Computed values

According to HSE06 with spin-orbit coupling, SrCd₂As₂ in P3̄m1 has a HSE06 direct–fundamental gap difference including SOC of 0.00 eV and a HSE06 energy gap without minus with spin-orbit interaction of 0.11 eV.